Simulation summary

## MgNb2O5 [Cmcm]
r²SCAN results
cell volume per atom: 12 Å^3/atom

## Ir4AgCu [Amm2], +1.2% uniaxial strain along [010]
HISS+SOC results
theoretical band gap E_g: 0.0 eV